| formula | space group | case | functional | strain energy [meV atom⁻¹] | avg. in-plane stress (+ = tension) [GPa] |
|---|---|---|---|---|---|
| ordered Ge<sub>0.25</sub>Si<sub>0.75</sub> | Pmn2<sub>1</sub>, no. 31 | under biaxial strain of -1.5% in the (001) plane | Tersoff (force field) | 4.382 | -2.277 |